First-principles data

* Au₂Ag₅Pd₅ (space group C2/m): r²SCAN Drude plasma frequency 5.28 eV, rms band velocity at the Fermi level 7.69 ×10⁵ m/s, figure of merit ρ_0λ 14.3 ×10⁻¹⁶ Ω m², plasma frequency along the direction where it is lowest 4.77 eV, ħω_p (max) 5.99 eV, ρλ along the most favorable axis 11.6 ×10⁻¹⁶ Ω m²
* Bi₂Pt₇CaP₂ (space group I4/mmm): r²SCAN Drude plasma frequency 4.08 eV, rms band velocity at the Fermi level 5.29 ×10⁵ m/s, figure of merit ρ_0λ 18.3 ×10⁻¹⁶ Ω m², plasma frequency along the direction where it is lowest 3.40 eV, ħω_p (max) 4.38 eV, ρλ along the most favorable axis 16.3 ×10⁻¹⁶ Ω m²
* Cs3CaIn2Br9 (space group P-3m1): r²SCAN+rVV10 solar absorptivity of the opaque material 83 %, visible light transmittance of a 10 nm film 95 %, width of the hyperbolic region 0.00 eV, average interband dielectric loss factor ε″ over the 800–2500 nm band 4.8
* CsCl-type ZnNd: r²SCAN average Bader volume of Nd 23.4 Å³, average Bader volume of Zn 26.0 Å³
* VTl₄Cl₇ (space group C2/m): r²SCAN+U+rVV10 largest sphere-integrated spin magnetisation 1.76 μB
* Cu₂TeI₄ (space group I4/m): r²SCAN+rVV10 Cu–I nearest-neighbor distance 2.60 angstrom, Te–I nearest-neighbor distance 3.01 angstrom
* CaGd2Cu2Al7 (space group R-3m): r²SCAN average Bader volume of Ca 14.0 Å³, average Bader volume of Gd 19.4 Å³, average Bader volume of Cu 22.8 Å³, average Bader volume of Al 18.0 Å³
* Ti₄O₃N (space group Pm3̄m): r²SCAN slope of ln(magnetic moment) vs. ln(volume) 5.40, bulk modulus −V(∂P/∂V) 229 GPa
* Bi₂NaRb₄Cs (space group P6̄m2): r²SCAN+rVV10 onset of interband transitions 0.59 eV, solar absorptivity of the opaque material 72 %, visible light transmittance of a 10 nm film 50 %, width of the hyperbolic region 0.00 eV, average interband dielectric loss factor ε″ over the 800–2500 nm band 2.9
* SnMgTeO₆ (space group P321): r²SCAN energy above hull (E_hull) 0.0 meV atom⁻¹, cohesive energy 4.53 eV atom⁻¹, crystallographic density D_x 5.87 g cm⁻³, formation energy with SOC -1.817 eV atom⁻¹
* EuYRh2B2N2 (space group P4mm): r²SCAN calculated band-gap energy 0.0 eV
* Mn2FeReO6 (space group P21/c): r²SCAN+U effective electron mass at 5° to the a direction 1.8 m_0, b-axis electron effective mass 3.1 m_0, electron effective mass along a direction 5° from the reciprocal axis c* 3.4 m_0
* C₁₂H₉Br₃N₂Zn (space group P1̄): r²SCAN+rVV10 heat of formation -0.1 eV atom⁻¹
* BaPdSnSb (space group Cmcm): r²SCAN+rVV10 barium 5d density of states at the Fermi energy per eV per barium atom 0.35, palladium 4d density of states at the Fermi energy per eV per palladium atom 0.24, tin 5s density of states at the Fermi energy per eV per tin atom 0.094, tin 5p density of states at the Fermi energy per eV per tin atom 0.46, antimony 5s density of states at the Fermi energy per eV per antimony atom 0.022, antimony 5p density of states at the Fermi energy per eV per antimony atom 0.38
* GaK₅O₄ (space group Pmmn): r²SCAN heat of formation -1.6 eV atom⁻¹
* Ho₂ZnS₂O₁₄Te₂ (space group P1̄): r²SCAN shifted to the HSE06 gap refractive index at 589 nm at 30° to the c axis 1.79, refractive index at 589 nm for light polarized at 53° to b 1.85, n(589 nm) at 19° from the a axis 1.88